Simulation summary

r²SCAN gives MnPdAs in Pnma an E_f of -0.43 eV/atom.